{"compound": "pristine Co(0001)", "system": "bis(ethylcyclopentadienyl)ruthenium adsorbed on a full inhibitor layer of butanethiol (bound by BuSH → C4H9S* + ½ H2; 6.1 per nm²), less one molecule per cell,, simulation cell cross-section 1.47 nm²", "method": "r²SCAN+rVV10", "shortest C–H distance between the molecule and an inhibitor (C in the molecule, H in the inhibitor) [Å]": 2.60, "height of the precursor Ru atom above the topmost heavy atom of the undisturbed layer [Å]": 2.6, "Bader charge of the adsorbate [e]": 0.01}
{"compound": "amorphous SiO2 film surface with an areal OH density of 4.1/nm²", "system": "tricarbonyl(trimethylenemethane)ruthenium adsorbed on a full inhibitor layer of 1,2,4-triazole (bound by triazole + OH* → C2H2N3* + H2O; 3.4 per nm²), less one molecule per cell,, simulation cell cross-section 1.45 nm²", "method": "r²SCAN+rVV10", "remark": "one patch of a glass that a learned potential made; the slab has a lower form", "shortest C–H distance between the molecule and an inhibitor (C in the molecule, H in the inhibitor) [Å]": 2.51, "height of the precursor Ru atom above the topmost heavy atom of the undisturbed layer [Å]": 0.8, "Bader charge of the adsorbate [e]": 0.00}
{"compound": "pristine W(110)", "system": "tetrakis(dimethylamido)hafnium adsorbed on a full inhibitor layer of bis(dimethylamino)dimethylsilane (bound by SiMe2(NMe2)2 → SiC4H12N* + C2H6N*; 1.3 per nm²), simulation cell cross-section 1.48 nm²", "method": "r²SCAN+rVV10", "shortest C–H distance between the molecule and an inhibitor (C in the molecule, H in the inhibitor) [Å]": 2.64, "height of the precursor Hf atom above the topmost heavy atom of the undisturbed layer [Å]": 3.3, "Bader charge of the adsorbate [e]": 0.00}
{"compound": "bare TiN(100)", "system": "Mo(C6H6)2 adsorbed on a full inhibitor layer of aniline (bound by aniline → C6H6N* + ½ H2; 4.5 per nm²), 1.78 nm² cell", "method": "r²SCAN+rVV10", "shortest C–H distance between the molecule and an inhibitor (C in the molecule, H in the inhibitor) [Å]": 2.65, "height of the precursor Mo atom above the topmost heavy atom of the undisturbed layer [Å]": 3.8, "Bader charge of the adsorbate [e]": 0.19}